First-principles data

Calculations on a pair of neutral B and Ir atoms in vacuum (b = 0 trajectory on the lowest electronic state found, as a function of relative translational energy) with scalar-relativistic LDA (remark: not checked against measurements; lacks spin-orbit coupling, which matters here) yield a minimum approach distance at an energy of 1 eV of 1.275 Å, a minimum approach distance at an energy of 3 eV of 1.240 Å, a minimum approach distance at an energy of 10 eV of 1.153 Å, a minimum approach distance at an energy of 30 eV of 1.015 Å, a minimum approach distance at an energy of 100 eV of 0.816 Å and a minimum approach distance at an energy of 300 eV of 0.617 Å.